DFT results

- GaN in P63mc, cleavage through a sheet of interstitial O in the (10-10) plane, wurtzite structure, 1.51 O per nm² or 1 per 4 primitive cells of the plane, neutral cell, cut between atomic planes 1.84 Å apart, with Ga and N outermost on both sides: r²SCAN+rVV10 on r²SCAN geometries (remark: not checked against measurements) relaxed ΔW_sep per O atom (bulk-to-surface E_seg, negative if embrittling) -2.12 eV, relative shift of the relaxed separation work from the pure-crystal value -12.4 %, energy per unit cross-sectional area to cleave into two relaxed surfaces 3.61 J/m2